Calculated properties

compound & case & method & remark & net Ir growth per cycle (300 °C) [atoms/nm²] \\
\hline
thermal ALD of Ir on Ir(111) from IrH(PF3)4, then H2O & doses: 10 Pa for 2 s then 100 Pa for 10 s, with 5 s purges & a mean-field microkinetic model on optB88-vdW//rev-vdW-DF2 (worse than guessing on published processes) & this model missed its lab check; no growth of Ir; that may be false, as this functional puts deposition too far uphill & 0.048 \\